First-principles data

Calculations on a free-standing (111) film of 5 cation layers cut from monoclinic (P21/c) ZrO2 (2×1 cell, bare) with LDA on r2SCAN+rVV10 geometries (remark: not checked against measurements) yield a surface energy (mean of both faces) of 1.52 J/m2, an energy relative to the bulk monoclinic (P21/c) phase of 468.2 meV per cation and a magnitude of the difference between its faces' vacuum levels of 0.00 eV. Calculations on a Ga atom (bonded to 4 O; 2.76 Å from the defect) at interstitial H (charge +1; as a hydroxyl; nearest metals Ga at 2.2 Å, Ga at 2.3 Å, Ga at 2.6 Å, Ga at 2.8 Å and Ga at 3.4 Å) in amorphous Ga-Zn oxide (Ga:Zn = 2:1) with r2SCAN (remark: such values missed their lab check; a learned potential made the glass) yield a quadrupole coupling C_Q of ⁷¹Ga of 27.6 MHz and a field-gradient asymmetry η of 0.19. Calculations on LaOsGe3 in I4mm (at the r2SCAN equilibrium geometry) with r2SCAN + Boltzmann transport with a constant relaxation time (remark: this method missed its lab check on Hall coefficients for a constant mean free path) yield an ordinary weak-field Hall coefficient at 295 K (negative if electron-like) (field along a) of 3.54 ×10⁻¹⁰ m³/C, an ordinary weak-field Hall coefficient at 295 K (negative if electron-like) (field along c) of 4.50 ×10⁻¹⁰ m³/C and an ordinary weak-field Hall coefficient at 295 K (negative if electron-like) (averaged over directions) of 3.86 ×10⁻¹⁰ m³/C. With r2SCAN+rVV10, we obtain for pyridine adsorbed on Si0.5Ge0.5(100), with OH on each dimer's Si and H on its Ge, on alternate sides of the row (molecularly adsorbed at 0.82 per nm²) (remark: one random arrangement of the alloy) a net Bader charge on the adsorbate of 0.08 e and a vacuum level shift on adsorption of -0.42 eV. With r2SCAN, we obtain for antipolar orthorhombic (Pbca) ZrO2 co-doped with 3.12 cat.% Sc and 3.12 cat.% Ta (fully relaxed, single Zr30ScTaO64 SQS) (remark: not checked against measurements) an energy relative to the polar Pca21 phase of -10.0 meV per formula unit. Calculations on the Ga + Cd system (two neutral atoms in free space) (energy: CM frame, scattering: classical, potential: repulsive part, state: lowest found) with scalar-relativistic MP2 (remark: not checked against measurements) yield a momentum-transfer cross section (at 100 eV) of 4.45 Å² and a momentum-transfer cross section (at 300 eV) of 2.87 Å². Calculations on randomly placed Ta vacancies in ditantalum nitride in P-3m1 (Ta-site fraction 5%, overall site fraction 3.0/100) with r2SCAN on PBEsol geometries yield a rough share of the projected density of states at the Fermi level (on Ta) of 94 % and a rough share of the projected density of states at the Fermi level (on N) of 6 %. Calculations on bis(cyclopentadienyl)ruthenium adsorbed on a full inhibitor layer of butanethiol (bound by BuSH → C4H9S* + ½ H2; 6.1 per nm²) on bare Cu(111) (1.48 nm² cell, gas at 10 Pa) with transition-state theory on r2SCAN+rVV10 (remark: not checked against measurements; with estimated vibrations) yield a log10 of the equilibrium fractional coverage by the intact molecule, ignoring reactions (250 °C) of -9.5. With LAK with a full core hole on r2SCAN geometries, we obtain for an O atom (neighbours Zn at 1.95 Å (which has 5 O), Zn at 2.02 Å (4 O), In at 2.16 Å (4 O), In at 2.17 Å (5 O)) in In-Zn-O in the amorphous phase (In:Zn at. ratio 1:1) (quenched sample no. 2, free of defects, convolved with a 1 eV broadening function, energies calibrated on the observed peak of ZnO) (remark: such values missed their lab check; a learned potential made the glass) an onset of the O K-edge absorption (where the cross-section reaches 0.25 Mb) of 531.86 eV, a centroid of the O K-edge absorption (over 528 to 548 eV) of 538.35 eV, a peak energy of the O K-edge absorption (1st of 3 peaks) of 533.4 eV, a peak energy of the O K-edge absorption (2nd of 3 peaks) of 536.2 eV and a peak energy of the O K-edge absorption (3rd of 3 peaks) of 545.5 eV. Calculations on the second transition state in the aqueous cleavage of the Si-Ge bond of Si(OSiH3)2(GeH3)-GeH3 (a cluster model of SiGe under its native oxide) by OH⁻ (3 further explicit waters, etchant at 1 mol/L, associative path; at this point: Si-Ge breaks) with ωB97M-V/SMD//B3LYP-D4 yield a Si-Ge Wiberg bond order (bond to the leaving group) of 0.47, an intrinsic atomic orbital charge on the central Si of 1.38 e and an intrinsic atomic orbital charge on the leaving Ge of -0.18 e. With PBEsol + Boltzmann transport with a constant mean free path, we obtain for LaAuSb in P6_3/mmc (at the r2SCAN equilibrium geometry) (remark: the same calculation in r2SCAN missed its lab check; without dispersion, so weakly bound layers or chains may lie too far apart; its Fermi surface is small, so slight doping could change this greatly) an apparent carrier density from the size of the mean Hall coefficient at 295 K of 0.0301 ×10²² cm⁻³ and a Hall mobility at 295 K per nm of mean free path of 7.40 cm²/(V s). Calculations on an O atom (bonded to 3 Ga at 1.85 to 2.01 Å) (the higher in coupling of 2 such) in amorphous Ga2O3 (defect-free, quenched sample 4) with r2SCAN with semicore states (remark: such values missed their lab check; a learned potential made the glass) yield a quadrupole coupling C_Q of ¹⁷O of 4.39 MHz. With HSE06, we obtain for aluminum adatom on free-standing single-layer 1T-SnSe2 (remark: depends on the cell's size; not checked against measurements) a formation energy when neutral (from fcc Al) of -0.51 eV. Calculations on the gas-phase complex formed between WF6 and Si(NH2)4 before they react to yield W(NHSi(NH2)3)F5 and HF (singlet; second reactant: a molecular model of an amino group; surface modeled: silicon nitride) with PW6B95-D3(BJ)//ωB97X-D3(BJ) (remark: not checked against measurements) yield an enthalpy at 298 K relative to the separated reactants of -54.5 kJ/mol. Calculations on the reaction Ru(tmm)(CO)3 → Ru(tmm)(CO)2* + CO (Ru(tmm)(CO)3 = tricarbonyl(trimethylenemethane)ruthenium) on amorphous Al2O3 surface bearing 7.2 OH groups per nm² (1.11 nm² surface unit cell, gas-phase pressure of 10 Pa) with transition-state theory on optB88-vdW//r2SCAN+rVV10 (remark: not checked against measurements; one patch of a glass that a learned potential made; the slab has a lower form) yield a Arrhenius activation energy of desorption of the gaseous product (250 °C) of 0.28 eV and a log10 of the rate constant of desorption of the gaseous product in s⁻¹ (250 °C) of 11.8. Calculations on one Xe atom in hydrogenated amorphous silicon carbonitride (a-SiCN:H, 21 at.% H, Si46N32C26H28 cell) (at the limiting constriction of one cell, ringed by 11 Si, 5 C and 6 N atoms, centre 1.83 Å from the nearest atom of the unperturbed matrix, nearest contact Xe–H at 2.49 Å) with PBE0-D3(BJ) on r2SCAN+rVV10 geometries (remark: not checked against measurements; the glass is a bond-switching model) yield a barrier to permeation (highest point of the easiest path through the glass, relative to the free gas) of 1.36 eV.